First-principles data

Compound & Space group & Theory & Remark & Result \\
\hline
orthorhombic barium strontium cadmium phosphide BaSrCdP2 & Cmc2_1, No. 36 & HSE06 & without LO-TO splitting & highest phonon wavenumber at q = 0 (without LO–TO splitting) 261 cm^-1 \\
AgSbO2 & C2/c & r2SCAN+D4 & - & conduction-band effective mass 0.55 mₑ \\
Hg2Mg2S3Se & Pmm2 & GW (G0W0@r2SCAN) & - & calculated Eg 1.9 eV \\
rhombohedral KHI2 & R-3m, No. 166 & r2SCAN & doubtful: two programs disagree under PBEsol; without LO-TO splitting & highest phonon wavenumber at q = 0 (without LO–TO splitting) 728 cm^-1 \\